Calculated properties

Task: estimate the r²SCAN result for SrNi2Ir in Pmmn.
Answer: energy width ΔE of the hyperbolic window 0.00 eV and average interband ε₂ between 800 and 2500 nm 34

Q: What does r²SCAN give for ThPd5Cu2 in #139?
A: The energy width ΔE of the hyperbolic window is 0.00 eV and the average interband ε₂ between 800 and 2500 nm is 36.

Q: What does r²SCAN give for Mg4In7Bi in #12?
A: The energy width ΔE of the hyperbolic window is 0.00 eV and the average interband ε₂ between 800 and 2500 nm is 88.

Q: What does r²SCAN give for Ca5MgPd6 in #71?
A: The energy width ΔE of the hyperbolic window is 0.00 eV and the average interband ε₂ between 800 and 2500 nm is 38.

Q: What does r²SCAN give for VWFe2 in #123?
A: The energy width ΔE of the hyperbolic window is 0.00 eV and the average interband ε₂ between 800 and 2500 nm is 48.

Task: estimate the r²SCAN result for Y5PdCu4 in #123.
Answer: energy width ΔE of the hyperbolic window 0.00 eV and average interband ε₂ between 800 and 2500 nm 29

Task: estimate the r²SCAN result for Y4Pd3Al in Pmm2.
Answer: energy width ΔE of the hyperbolic window 0.00 eV and average interband ε₂ between 800 and 2500 nm 41

Q: What does r²SCAN give for Ca2Cu2In in #71?
A: The energy width ΔE of the hyperbolic window is 0.00 eV and the average interband ε₂ between 800 and 2500 nm is 49.